First-principles data

- amorphous oxide with a metal composition of In:Ga:Zn = 3:2:1, O atom (neighbours Ga at 1.78 Å (which has 4 O), In at 2.12 Å (5 O), In at 2.12 Å (6 O); 2.34 Å from the defect) at interstitial H (charge -1; as H on metal; nearest metals Ga at 1.6 Å, In at 2.3 Å, Zn at 2.7 Å, In at 2.8 Å and In at 3.3 Å): HSE06 ΔSCF on r²SCAN geometries (remark: not checked against measurements; a learned potential made the glass; usually not the lowest form at this charge; without the cell's charged background, about 0.2 eV higher per unit of positive charge) XPS chemical shift ΔEb of the O 1s level relative to its mean in the defect-free film 0.11 eV